First-principles data

DFT-r2SCAN gives a single La interstitial in bond-switching amorphous SiO₂ of ordinary density (total cell charge +2, mean over cells of the lowest-energy site) (remark: this method missed its lab check; the glass is a bond-switching model) a nearest-neighbour distance from La of 2.32 Å.